Calculations on a sheet of BN (+1.5% biaxial strain in its plane) with PBEsol yield an energy relative to the unstrained structure of 12.29 meV/atom and an average in-plane stress σ2D (+ tensile, − compressive) of 5.055 N/m.

Calculations on WMo3S5Se3 (Pm) (sheared by +2.25% between the [010] and [001] axes) with PBE+D3(BJ) yield an energy relative to the unstrained structure of 0.617 meV/atom and a shear component of the stress tensor of 0.472 GPa.

With rev-vdW-DF2, we obtain for Tl2SiF6 (Fm-3m) ((111) biaxial strain, ε = -3%) an energy relative to the unstrained structure of 3.665 meV/atom and a mean in-plane stress σ∥ (positive = tensile) of -1.093 GPa.

Calculations on a two-dimensional (2D) nanosheet of ScInNb2S4Se4 (isotropic in-plane strain of +1%) with PET-MAD-S 1.6 (machine-learned potential) yield an energy relative to the unstrained structure of 1.410 meV/atom and an average in-plane stress σ2D (+ tensile, − compressive) of 0.570 N/m.

With r2SCAN+D4, we obtain for Cd3SSeTe (Imm2) ((001) biaxial strain, ε = +2%) an energy relative to the unstrained structure of 2.643 meV/atom and a mean in-plane stress σ∥ (positive = tensile) of 0.780 GPa.

With r²SCAN, we obtain for NbMnCoAl (F-43m) ((001) biaxial strain, ε = -0.5%) an energy relative to the unstrained structure of 0.885 meV/atom and a mean in-plane stress σ∥ (positive = tensile) of -2.209 GPa.

With Tersoff (force field), we obtain for 8H-SiC (P63mc) (+0.8% uniaxial strain parallel to [1-100]) an energy relative to the unstrained structure of 0.998 meV/atom and a uniaxial stress (tension positive) of 3.965 GPa.

With PBEsol, we obtain for ordered PbS0.875Se0.125 (P2/m) ((001) biaxial strain, ε = +0.75%) an energy relative to the unstrained structure of 0.698 meV/atom and a mean in-plane stress σ∥ (positive = tensile) of 0.603 GPa.

Calculations on RuCoPtSi6 (Imm2) ((100) biaxial strain, ε = -1%) with CHGNet 0.3.0 (machine-learned potential) (remark: doubtful: it relaxed to a cell whose proportions differ from the given one's by over 8%) yield an energy relative to the unstrained structure of 1.255 meV/atom and a mean in-plane stress σ∥ (positive = tensile) of -1.176 GPa.

With PET-OMat-S+D3(BJ) (machine-learned potential), we obtain for ordered Hf0.5Ti0.5O2 (P-421m) ((110) biaxial strain, ε = -1.6%) an energy relative to the unstrained structure of 10.97 meV/atom and a mean in-plane stress σ∥ (positive = tensile) of -9.917 GPa.

With MACE-MPA-0 (machine-learned potential), we obtain for Fe3NiB4 (Imm2) (-3% uniaxial strain along [001], other dimensions held) an energy relative to the unstrained structure of 10.57 meV/atom and a uniaxial stress (tension positive) of -14.93 GPa.

With GFN1-xTB (tight binding), we obtain for HfTi5C3N3 (Cm) ((100) biaxial strain, ε = +2.4%) an energy relative to the unstrained structure of 15.12 meV/atom and a mean in-plane stress σ∥ (positive = tensile) of 9.438 GPa.